{"compound": "Al0.74Y0.16B0.1OxNy glass (N/(N+O) = 0.49)", "method": "r²SCAN with HSE06's shift", "remark": "a learned potential made the glass", "theoretical Tauc gap [eV]": 4.285, "refractive index at 633 nm": 1.947}
{"compound": "Al0.57Si0.31Ge0.12O1.715 glass", "method": "r²SCAN with HSE06's shift", "remark": "a learned potential made the glass", "theoretical Tauc gap [eV]": 5.192, "refractive index at 633 nm": 1.612}
{"compound": "Zr0.65Ga0.24Ti0.11O1.88 glass", "method": "r²SCAN with HSE06's shift", "remark": "a learned potential made the glass", "theoretical Tauc gap [eV]": 4.549, "refractive index at 633 nm": 2.150}
{"compound": "Ge47S18Se16Te19 glass", "method": "r²SCAN with HSE06's shift", "remark": "a learned potential made the glass; this method failed a lab check: Tauc gap, between like materials", "theoretical Tauc gap [eV]": 0.705}
{"compound": "Zr0.54Ta0.46O2.23 glass", "method": "r²SCAN with HSE06's shift", "remark": "a learned potential made the glass", "theoretical Tauc gap [eV]": 4.819, "refractive index at 633 nm": 2.175}
{"compound": "Ga25Ge28Se33Te14 glass", "method": "r²SCAN with HSE06's shift", "remark": "a learned potential made the glass; this method failed a lab check: Tauc gap, between like materials", "theoretical Tauc gap [eV]": 0.876}
{"compound": "amorphous Si59Na33B8 oxide", "method": "r²SCAN with HSE06's shift", "remark": "a learned potential made the glass", "theoretical Tauc gap [eV]": 5.806, "refractive index at 633 nm": 1.482}
{"compound": "Al0.5Y0.28Sc0.13La0.09O1.5 glass", "method": "r²SCAN with HSE06's shift", "remark": "a learned potential made the glass", "theoretical Tauc gap [eV]": 5.923, "refractive index at 633 nm": 1.860}
{"compound": "Ge17Se83 glass", "method": "r²SCAN with HSE06's shift", "remark": "a learned potential made the glass; this method failed a lab check: Tauc gap, between like materials", "theoretical Tauc gap [eV]": 1.736}
{"compound": "amorphous Ta63Zr26La11 oxide", "method": "r²SCAN with HSE06's shift", "remark": "a learned potential made the glass", "theoretical Tauc gap [eV]": 4.742, "refractive index at 633 nm": 2.161}
{"compound": "Ge40Se22Te38 glass", "method": "r²SCAN with HSE06's shift", "remark": "a learned potential made the glass; this method failed a lab check: Tauc gap, between like materials", "theoretical Tauc gap [eV]": 0.587}
{"compound": "amorphous Sb33Ge13Te54", "method": "r²SCAN with HSE06's shift", "remark": "a learned potential made the glass; this method failed a lab check: Tauc gap, between like materials", "theoretical Tauc gap [eV]": 0.593}
{"compound": "Hf0.31Y0.26Al0.24La0.19O1.655 glass", "method": "r²SCAN with HSE06's shift", "remark": "a learned potential made the glass", "theoretical Tauc gap [eV]": 5.524, "refractive index at 633 nm": 1.968}
{"compound": "Hf0.46Al0.35Zr0.19O1.825 glass", "method": "r²SCAN with HSE06's shift", "remark": "a learned potential made the glass", "theoretical Tauc gap [eV]": 5.360, "refractive index at 633 nm": 2.009}
{"compound": "Si0.93Ca0.07O1.93 glass", "method": "r²SCAN with HSE06's shift", "remark": "a learned potential made the glass", "theoretical Tauc gap [eV]": 7.230, "refractive index at 633 nm": 1.492}
{"compound": "Ge11Sb12Te77 glass", "method": "r²SCAN with HSE06's shift", "remark": "a learned potential made the glass; this method failed a lab check: Tauc gap, between like materials", "theoretical Tauc gap [eV]": 0.535}
{"compound": "Sb42Se58 glass", "method": "r²SCAN with HSE06's shift", "remark": "a learned potential made the glass; this method failed a lab check: Tauc gap, between like materials", "theoretical Tauc gap [eV]": 1.296}
{"compound": "Ge48Se37Te15 glass", "method": "r²SCAN with HSE06's shift", "remark": "a learned potential made the glass; this method failed a lab check: Tauc gap, between like materials", "theoretical Tauc gap [eV]": 0.518}
{"compound": "Si0.8B0.2O1.9 glass", "method": "r²SCAN with HSE06's shift", "remark": "a learned potential made the glass", "theoretical Tauc gap [eV]": 8.198, "refractive index at 633 nm": 1.464}
{"compound": "Ge13In19Sb19Se49 glass", "method": "r²SCAN with HSE06's shift", "remark": "a learned potential made the glass; this method failed a lab check: Tauc gap, between like materials", "theoretical Tauc gap [eV]": 0.752}
{"compound": "Ti0.63Bi0.15Si0.13Nb0.09O1.97 glass", "method": "r²SCAN with HSE06's shift", "remark": "a learned potential made the glass", "theoretical Tauc gap [eV]": 3.935, "refractive index at 633 nm": 2.284}
{"compound": "Sb33Se15Te52 glass", "method": "r²SCAN with HSE06's shift", "remark": "a learned potential made the glass; this method failed a lab check: Tauc gap, between like materials", "theoretical Tauc gap [eV]": 0.714}
{"compound": "Bi0.58Pb0.21Te0.21O1.5 glass", "method": "r²SCAN with HSE06's shift", "remark": "a learned potential made the glass", "theoretical Tauc gap [eV]": 3.108, "refractive index at 633 nm": 2.341}
{"compound": "Hf0.47Si0.28Zr0.25O2 glass", "method": "r²SCAN with HSE06's shift", "remark": "a learned potential made the glass", "theoretical Tauc gap [eV]": 5.519, "refractive index at 633 nm": 1.934}